Calculated properties

We ran DFT-r2SCAN on an O atom (bonded to 4 In; 3.18 Å from the defect) at interstitial H (charge -1; as a hydroxyl; nearest metals In at 2.4 Å, In at 2.6 Å, In at 2.8 Å, In at 2.8 Å and In at 3.5 Å) in In-Ga-O in the amorphous phase (In:Ga at. ratio 3:1) (remark: not checked against measurements; a learned potential made the glass; it may ionize in a larger cell; metals trap two of the electrons, and in HSE06 such forms are almost never as stable as charge +1; includes a lasting rearrangement of the glass; without the cell's charged background, about 0.2 eV higher per unit of positive charge; with the core hole its sign may differ) and found that its initial-state O 1s binding-energy shift (relative to its element's mean in the defect-free film) is 0.09 eV and its initial-state O 1s binding-energy shift (relative to the same atom without the defect) is -0.26 eV.
When H3PO4-promoted Si–O bond cleavage by water in the titanium silicate cluster Si(OH)3-OTi(OH)3 in aqueous solution (3 further explicit waters, etchant at 1 mol/L, associative path) is calculated with ωB97M-V/SMD//B3LYP-D4 (remark: this method missed its lab check; the metal has fewer neighbors than in many solids, so may react far more easily than its film; the metal may hold too few waters; forms with a further bridge, which can be much lower, were left out), the gas-phase electronic part of the Gibbs energy barrier at 25 °C is 123.6 kJ/mol, the continuum solvation part of the Gibbs energy barrier at 25 °C is -34.7 kJ/mol, the zero-point part of the Gibbs energy barrier at 25 °C is -5.7 kJ/mol, the thermal enthalpy part of the Gibbs energy barrier at 25 °C is -0.6 kJ/mol and the entropic (-TΔS) part of the Gibbs energy barrier at 25 °C is -1.2 kJ/mol.
We ran RPBE//rev-vdW-DF2 on the dissociation of HCHO* into HCO* and H* on the Si-terminated HfSi(210) surface (lattice parameters b < c < a) and found that its activation barrier from the adsorbed reactant is 0.85 eV and its energy of the transition state relative to the gas-phase reactant is -0.35 eV.
We ran PBEsol ΔSCF on r²SCAN+rVV10 geometries on a C atom (in C12H28HfO4; bonded to 3 H and C; one of 8 alike) of reacted Hf(OiPr)4 (split into C9H21HfO3 (on O) and C3H7O (on Si)) on amorphous SiO2 with a surface Si-CH3 density of 4.1 nm⁻² (coverage 0.34 per nm²) (remark: not checked against measurements; one small patch, and a learned potential made the glass; other products may be lower) and found that its core-level C 1s binding-energy shift (relative to C bonded to 3 H and C in gaseous Hf(OiPr)4) is -0.27 eV.
We ran DD-PBE0 on HSE06 geometries on the point defect Co_Si in 3C-silicon carbide (3C polytype, charge 0, spin 1/2, about Cs symmetry, nucleus: Si with 4 C at 1.88 to 1.90 Å, 3.08 Å from the atom with the most spin, mean of 2 alike, the lower in isotropic coupling's size of 2 such) (remark: the isotropic part lacks core polarization) and found that its isotropic ²⁹Si hyperfine coupling a is -6.07 MHz and its axial ²⁹Si hyperfine coupling b (A∥ = a + 2b) is -0.54 MHz.
We ran PBEsol on r²SCAN+rVV10 geometries on a freestanding anatase (I41/amd) TiO2 (101) slab with 6 cation layers (2×1 cell, bare, doped with 1 Al for Ti and 1 interstitial H per 39 Å² cell, dopants in the outermost cation layer) (remark: the same calculation in r2SCAN+rVV10 missed its lab check) and found that its segregation energy from the film's middle (negative if favorable) is -0.320 eV per Al.
We ran rev-vdW-DF2 on an ordered monolayer of the thiol C6H5F9S (R-SH → RS* + H*, R = 1H,1H,2H,2H-perfluorohexyl, H* on a surface anion) on bare GaN(10-10) (remark: this kind of calculation missed its lab check) and found that its packing density with the lowest energy per molecule (out of 2.03, 2.43 and 3.04) is 2.03 molecules/nm².
When the conversion of adsorbed CH3CH2OH to adsorbed CH3CHOH plus adsorbed hydrogen on Ru(0001) covered beforehand by 1.3 hfac per nm² (1.59 nm² cell, hfac: hexafluoroacetylacetonate) is calculated with harmonic transition-state theory on optB88-vdW//rev-vdW-DF2 (remark: the same calculation in rev-vdW-DF2 missed its lab check on clean surfaces' barriers; any barrier to entering the layer is left out), the log10 of the reaction probability per collision from the gas (300 °C, if the layer doesn't block it) is -0.2.
When the (50-51) TB in MoP (WC structure) is calculated with LAK + Landauer transport (remark: the same calculation in r2SCAN missed its lab check on pure metals' clean boundaries; a lower structure may exist), the specific resistance is 2.48 fΩ m², the mean electron reflection probability is 59.4 % and the Landauer conductance per area is 0.2393 ×10¹⁵ S/m².
When a surface Hf atom (bonded to 6 O, and to S of the adsorbate; 1.9 Å below the adsorbate-free surface's top heavy atom) beside reacted H2S (split into SH (on Hf) and H (on O)) on hydroxylated monoclinic HfO2(-111), with 2.3 terminal OH, 2.3 bridging OH and 2.3 H2O per nm² (coverage 0.76 per nm²) is calculated with PBEsol ΔSCF on r²SCAN+rVV10 geometries (remark: its lab check passed, but had no case like this; other products may be lower; less sure for a transition metal in a compound), the core-level Hf 4f7/2 binding-energy shift (relative to the substrate's own line) is 0.14 eV.
When the reaction Co(iPr-dad)2* → Co(iPr-dad)* + iPr-dad* on Si-terminated CoSi2(111) precovered with 5.4 Cl per nm² (1.49 nm² cell, iPr-dad: 1,4-diisopropyl-1,4-diazabutadiene) is calculated with RPBE//rev-vdW-DF2 (remark: DFT didn't follow the whole path), the energy of the transition state relative to the gas-phase reactant is 2.01 eV.
When HCl-induced Al–O bond scission in Al(OH)2(H2O)-OSi(OH)3 (a cluster representing aluminum silicate) in water (3 further explicit waters, etchant at 1 mol/L, its parts already together, a path on which the metal first binds the new group) is calculated with DLPNO-CCSD(T)/CBS//B3LYP-D4 plus ωB97M-V/SMD solvation (remark: this method missed its lab check; the metal has fewer neighbors than in many solids, so may react far more easily than its film; the metal may hold too few waters; ωB97M-V's barriers on metals are below measured ones; forms with a further bridge, which can be much lower, were left out), the Gibbs energy barrier at 25 °C (largest rise from the reactants or any minimum reached first) is 61.6 kJ/mol and the log10 of the Eyring rate per bond in s⁻¹ (25 °C, 1 mol/L of preassociated etchant) is 2.0.
We ran r²SCAN on HSE06 geometries on the Al_Hf–La_Zr complex in ordered Hf0.5Zr0.5O2 in Pc, monoclinic (polar orthorhombic phase, Hf and Zr in alternate (001) planes, charge -1, spin 1/2, about C1 symmetry, nucleus: O with 1 Al at 1.87 Å, 1 O at 2.11 Å, 1 Zr at 2.14 Å and 1 La at 2.50 Å, with the most spin) (remark: this charge is never the stable one; in a test radical the isotropic part was over 25% off the all-electron value) and found that its isotropic ¹⁷O hyperfine coupling a is -79.9 MHz and its axial ¹⁷O hyperfine coupling b (A∥ = a + 2b) is -75.1 MHz.
We ran r²SCAN molecular dynamics on one impact of a neutral 25 eV Ar atom on free monolayer of h-BN (incident along the normal, on a line that passes 0.71 Å from B at the top and 0.73 Å from N at the top, slab at 0 K, depths below the host's highest atom, negative above it) (remark: one trajectory, not a mean) and found that its gain in potential energy (at 81.5 fs) is 11.46 eV, its gain in potential energy (at 110.1 fs) is 11.57 eV, its gain in potential energy (at 150.4 fs) is 10.83 eV and its gain in potential energy (at 192.3 fs) is 11.03 eV.
We ran r²SCAN+rVV10 on a single Pt adatom on bare NiAl(110) (unreacted with the surface) (remark: this method missed its lab check) and found that its binding energy against the free atom (positive if bound) is 5.70 eV.
We ran r²SCAN+rVV10//rev-vdW-DF2 on the reaction Ir(CH2CHCHCH2)(Cp)* → Ir(CH2CHCCH2)(Cp)* + H* on Ir(111) precovered with 5.6 CO per nm² (1.61 nm² cell) (remark: the same calculation in rev-vdW-DF2 missed its lab check on clean surfaces' barriers; the barrier may be too low, as DFT didn't follow the whole path; the saddle is mainly another motion than the bond's breaking) and found that its activation barrier from the adsorbed reactant is 0.27 eV and its energy of the transition state less that on the clean surface, both relative to the gas is 0.02 eV.